Simulation summary

Task: estimate the r²SCAN+rVV10 result for bis(ethylcyclopentadienyl)ruthenium adsorbed on a full inhibitor layer of octylphosphonic acid (bound by OctPO3H2 → PC8H18O3* + ½ H2; 5.7 per nm²) on bare Ru(0001) (1.57 nm² cell).
Answer: shortest distance from the molecule's H to an inhibitor's H 2.22 Å, height of the precursor's Ru above the undisturbed layer's top heavy atom 3.9 Å and net Bader charge of the adsorbed molecule 0.01 e

Q: What does transition-state theory on r²SCAN+rVV10 give for trimethylindium adsorbed on a full inhibitor layer of aniline (bound by aniline + OH* → C6H6N* + H2O; 4.5 per nm²), less one molecule per cell, on a-Al₂O₃ slab with 7.2 surface OH per nm² (1.11 nm² cell) (remark: not checked against measurements; one patch of a glass that a learned potential made; the slab has a lower form; with estimated vibrations)?
A: The Arrhenius activation energy of molecular desorption (250 °C) is 1.16 eV, the log10 of the prefactor of molecular desorption in s⁻¹ (250 °C) is 20.5, the log10 of the rate constant of molecular desorption in s⁻¹ (150 °C) is 6.7, the log10 of the rate constant of molecular desorption in s⁻¹ (250 °C) is 9.4 and the log10 of the rate constant of molecular desorption in s⁻¹ (350 °C) is 11.1.

Q: What does transition-state theory on HSE06-D3(BJ)//r²SCAN+rVV10 give for the reaction [C2H3O2]* + RuCpEt(CO)2 → [C2H3O2]Ru(C5H5)Et(CO)* + CO (RuCpEt(CO)2 = dicarbonyl(cyclopentadienyl)(ethyl)ruthenium) at a full inhibitor layer of acetic acid (bound by AcOH + OH* → C2H3O2* + H2O; 3.4 per nm²) on a-SiO₂ slab with 4.1 surface OH per nm² (1.45 nm² cell, gas at 10 Pa) (remark: not checked against measurements; an unconfirmed saddle; one patch of a glass that a learned potential made; the slab has a lower form; with estimated vibrations)?
A: The log10 of the rate constant of the reaction from the adsorbed state in s⁻¹ (250 °C) is -11.9.

Q: What does transition-state theory on optB88-vdW//r²SCAN+rVV10 give for Co(CO)3(NO) adsorbed on a full inhibitor layer of butanethiol (bound by BuSH → C4H9S* + ½ H2; 5.6 per nm²) on bare TiN(100) (1.78 nm² cell, gas at 10 Pa) (remark: not checked against measurements; its electronic state is in doubt; the reference layer relaxed to a lower form; with estimated vibrations)?
A: The log10 of the equilibrium fractional coverage by the intact molecule, ignoring reactions (250 °C) is -10.1.

Task: estimate the HSE06-D3(BJ)//r²SCAN+rVV10 result for the reaction O-H* + Y(MeCp)3 → O-Y(MeCp)2* + MeCpH (Y(MeCp)3 = tris(methylcyclopentadienyl)yttrium) at a full inhibitor layer of butanethiol (bound by BuSH + OH* → C4H9S* + H2O; 3.3 per nm²), less one molecule per cell, on amorphous HfO2 with 6.7 OH per nm² (1.19 nm² cell) (remark: not checked against measurements; one patch of a glass that a learned potential made).
Answer: reaction energy (from the separated reactants to the adsorbed products) -1.24 eV

Task: estimate the transition-state theory on rev-vdW-DF2//r²SCAN+rVV10 result for the reaction Ru(tmm)(CO)3 → C7H5O3Ru* + H* (by C-H scission; Ru(tmm)(CO)3 = tricarbonyl(trimethylenemethane)ruthenium) on bare Cu(100) (1.01 nm² cell, gas at 10 Pa) (remark: this method missed its lab check on sticking probabilities; the adsorbed molecule has a nearly broken bond).
Answer: Arrhenius activation energy of the reaction from the adsorbed state (250 °C) 1.53 eV and log10 of the rate constant of the reaction from the adsorbed state in s⁻¹ (250 °C) -2.0

Task: estimate the rev-vdW-DF2//r²SCAN+rVV10 result for the reaction C4H9S* → C4H8 + SH* at a full inhibitor layer of butanethiol (bound by BuSH → C4H9S* + ½ H2; 5.7 per nm²) on pristine Ir(111) (1.59 nm² cell) (remark: r2SCAN+rVV10 missed its lab check on layers' densities and losses; a structure isn't fully relaxed).
Answer: activation barrier 1.55 eV

Q: What does transition-state theory on r²SCAN+rVV10 give for HfCl4 adsorbed on a full inhibitor layer of 3-hexyne (bound by hexyne + H* → C6H11*; 2.8 per nm²), less one molecule per cell, on wurtzite CoO(0001) with 5.7 bridging OH per nm² (a model of cobalt's native oxide) (1.40 nm² cell, gas at 10 Pa) (remark: not checked against measurements; with estimated vibrations)?
A: The log10 of the equilibrium fractional coverage by the intact molecule, ignoring reactions (250 °C) is 0.0.

Task: estimate the r²SCAN+rVV10 result for tricarbonyl(trimethylenemethane)ruthenium adsorbed on a full inhibitor layer of butanethiol (bound by BuSH → C4H9S* + ½ H2; 6.1 per nm²), less one molecule per cell, on pristine W(110) (1.48 nm² cell) (remark: not checked against measurements; the reference layer relaxed to a lower form).
Answer: molecular adsorption energy (negative if bound) -0.59 eV

Q: What does transition-state theory on rev-vdW-DF2//r²SCAN+rVV10 give for the reaction Ge-H* + MoO2Cl2 → Ge-MoO2Cl* + HCl on Si₀.₅Ge₀.₅(100) surface with each dimer's Si bearing OH and its Ge bearing H, on alternate sides of the dimer row (1.22 nm² cell, gas at 10 Pa) (remark: this method missed its lab check on sticking probabilities; a lower path may exist; a lower, reacted state exists; one random arrangement of the alloy; other bonds change too; with estimated vibrations)?
A: The log10 of the net rate per site in s⁻¹, ignoring competing reactions (150 °C) is -3.9, the log10 of the net rate per site in s⁻¹, ignoring competing reactions (250 °C) is -3.3, the log10 of the net rate per site in s⁻¹, ignoring competing reactions (350 °C) is -3.0 and the log10 of the net rate per site in s⁻¹, ignoring competing reactions (450 °C) is -2.6.

Task: estimate the transition-state theory on optB88-vdW//r²SCAN+rVV10 result for the reaction MoO2Cl2 → MoO2Cl* + Cl* at a full inhibitor layer of aniline (bound by aniline → C6H6N* + ½ H2; 3.0 per nm²), less one molecule per cell, on pristine Rh(111) (0.99 nm² cell, gas at 10 Pa) (remark: not checked against measurements; its electronic state is in doubt; r2SCAN+rVV10's magnetism here may be an artefact; the product can fall back, so it assumes a further step that takes 1 s; with estimated vibrations).
Answer: log10 of the net rate per site in s⁻¹, ignoring competing reactions (250 °C) -7.1, log10 of the net rate per site in s⁻¹, ignoring competing reactions (400 °C) -5.5 and log10 of the net rate per site in s⁻¹, ignoring competing reactions (550 °C) -4.6

Task: estimate the r²SCAN+rVV10 result for the reaction hexyne → C6H9* + H* (by C-H scission, on the surface's metal atoms; hexyne = 3-hexyne) on distorted bare cubic TaN(100) surface (1.54 nm² cell) (remark: a structure isn't fully relaxed; the ideal slab's distortion is peculiar to this cell).
Answer: C-H distance at the transition state (a bond that the reaction breaks) 1.52 Å, lower bound on the transition state's imaginary frequency 1094 cm-1 and zero-point correction to the transition-state energy (relative to the separated reactants) -0.13 eV

Q: What does HSE06-D3(BJ)//r²SCAN+rVV10 give for the reaction Hf(NMe2)4 → Hf(NMe2)3* + NMe2* (Hf(NMe2)4 = tetrakis(dimethylamido)hafnium) at a full inhibitor layer of (dimethylamino)trimethylsilane (bound by SiMe3(NMe2) + H* → SiC3H9* + C2H7N; 2.8 per nm²), less one molecule per cell, on wurtzite ZnO(0001) surface hydroxylated with 5.6 OH/nm² at bridging sites (1.44 nm² cell) (remark: not checked against measurements; a surface atom is drawn up, over an unknown barrier; other bonds change too; the polar slab has an unscreened field)?
A: The reaction energy (from the separated reactants to the adsorbed products) is -2.00 eV.

Q: What does rev-vdW-DF2//r²SCAN+rVV10 give for the reaction MoCl5 → MoCl5* (between the inhibitors) at a full inhibitor layer of hexanethiol (bound by HexSH → C6H13S* + ½ H2; 5.9 per nm²), less one molecule per cell, on pristine Mo(110) (1.54 nm² cell) (remark: not checked against measurements; the inhibitors move aside, over an unknown barrier; the reference layer relaxed to a lower form; the top may be a constrained point on the way into the layer)?
A: The transition-state energy (relative to the separated reactants) is -0.69 eV.

Q: What does r²SCAN+rVV10 give for the reaction Mo(NtBu)2(NMe2)* + H2 → MoH(NtBu)(NHtBu)(NMe2)* on surface product of (t-BuN)2Mo(NMe2)2 + O-H* → O-Mo(N-t-Bu)2(NMe2)* + NHMe2 on a-Ta₂O₅ with 4.7 OH sites per square nanometer (1.27 nm² cell) (remark: one patch of a glass that a learned potential made; the reference surface relaxed to a lower form; the slab has a lower form)?
A: The Bader charge of the reacting Mo atom at the transition state is 2.30 e and the Bader charge of the reacting N atom at the transition state is -1.11 e.

Task: estimate the transition-state theory on optB88-vdW//r²SCAN+rVV10 result for the reaction C6H11* + H2 → C6H12 + H* at a full inhibitor layer of 3-hexyne (bound by hexyne + H* → C6H11*; 2.7 per nm²) on a-MoO₃ with 4.1 OH/nm² (Mo native oxide model) (1.46 nm² cell, gas at 10 Pa) (remark: r2SCAN+rVV10 missed its lab check on layers' densities and losses; one patch of a glass that a learned potential made; the loss may only thin the layer).
Answer: log10 of the net rate per site in s⁻¹, ignoring competing reactions (150 °C) -15.8, log10 of the net rate per site in s⁻¹, ignoring competing reactions (250 °C) -12.1, log10 of the net rate per site in s⁻¹, ignoring competing reactions (350 °C) -9.6 and log10 of the net rate per site in s⁻¹, ignoring competing reactions (450 °C) -7.8

Q: What does optB88-vdW//r²SCAN+rVV10 give for the reaction Ru(C6H6)(chd) → Ru(C6H6)* + chd (Ru(C6H6)(chd) = (benzene)(1,3-cyclohexadiene)ruthenium) on β-Si₃N₄(0001) with 6.0 × 10¹⁴ cm⁻² OH and 6.0 × 10¹⁴ cm⁻² NH (1.50 nm² cell) (remark: r2SCAN+rVV10 missed its lab check on barriers; a higher saddle may lie on the way; a lower path may exist; a structure isn't fully relaxed; the saddle covers only part of the step; the saddle may be that of another motion; the slab has a lower form)?
A: The activation barrier (from the adsorbed state) is 3.48 eV and the transition-state energy (relative to the separated reactants) is 2.62 eV.

Task: estimate the transition-state theory on optB88-vdW//r²SCAN+rVV10 result for the reaction MoOCl4 → MoOCl3* + Cl* on a-InGaZnO₄ slab with 6.9 surface OH per nm² (1.16 nm² cell, gas at 10 Pa) (remark: r2SCAN+rVV10 missed its lab check on sticking probabilities; a higher saddle may lie on the way; includes a rearrangement of the surface; one patch of a glass that a learned potential made; other bonds change too; the adsorbed molecule has a nearly broken bond; the slab has a lower form).
Answer: Arrhenius activation energy of the reaction from the adsorbed state (250 °C) 0.23 eV, log10 of the rate constant of the reaction from the adsorbed state in s⁻¹ (250 °C) 9.6 and log10 of the forward rate per site in s⁻¹, ignoring the reverse reaction (250 °C) 4.2

Task: estimate the r²SCAN+rVV10 result for H2 adsorbed on Cu2O(100) with 5.6 bridging OH per nm² (a model of copper's native oxide), carrying the product of O-H* + RuCpEt(CO)2 → O-RuEt(CO)2* + CpH (1.43 nm² cell) (remark: not checked against measurements; the precursor's own reaction is doubtful).
Answer: molecular adsorption energy (negative if bound) -0.09 eV